{"compound": "β-Ga2O3", "space_group": "C2/m", "system": "Al on Ga's site next to Zn on Ga's site, charge 0, spin 1/2, on the Ga site with 4 O at a mean 1.84 Å and the Ga site with 6 O at a mean 2.00 Å, about C1 symmetry, nucleus: O with 1 Ga at 1.91 Å, 1 Al at 1.96 Å and 1 Zn at 2.03 Å, with the most spin", "method": "r2SCAN on HSE06 geometries", "remark": "in a test radical the isotropic part was over 25% off the all-electron value", "¹⁷O A_iso [MHz]": -91.0, "electron–nuclear dipolar coupling constant T for ¹⁷O (A∥ = A_iso + 2T) [MHz]": -97.0}